DFT results

Within scalar-relativistic Hartree-Fock, a neutral Li atom interacting with a neutral Hg atom in vacuum (lowest state found, E(AB) − E(A) − E(B)) (remark: not checked against measurements) is found to have an interaction energy (1.5 Å apart) of 6.931 eV, an interaction energy (1.6 Å apart) of 5.121 eV, an interaction energy (1.8 Å apart) of 2.816 eV, an interaction energy (2 Å apart) of 1.533 eV, an interaction energy (2.2 Å apart) of 0.830 eV and an interaction energy (2.4 Å apart) of 0.450 eV. Within ωB97X-D3(BJ), gaseous SnCl(NMe2) (name: chloro(dimethylamido)tin) is found to have a Hirshfeld charge on the Sn atom of 0.41 e, a Hirshfeld charge on the Cl atom of -0.26 e and a Hirshfeld charge on the dimethylamido ligand of -0.15 e. Interstitial N in InGaZnO4 (P2/m) (with its cations ordered, net spin 0 μB at charge +5 and 1 μB at charge +4) was studied in DD-r²SCAN (remark: a lower electronic state was found; one charge is never the lowest (negative U); an unsure charge correction; other motions may carry the capture; such barriers missed their lab check, and real ones can be far lower), where its Marcus capture barrier (electron capture at charge +5) equals 0.37 eV. gaseous SbCl2(SMe) (name: dichloro(methanethiolato)antimony) was studied in r²SCAN-D4//ωB97X-D3(BJ) (remark: not checked against measurements), where its vertical ionization energy equals 9.27 eV, its adiabatic ionization energy equals 8.83 eV, its vertical electron affinity equals 0.47 eV, its adiabatic electron affinity equals 1.77 eV and its anion vertical detachment energy equals 2.88 eV.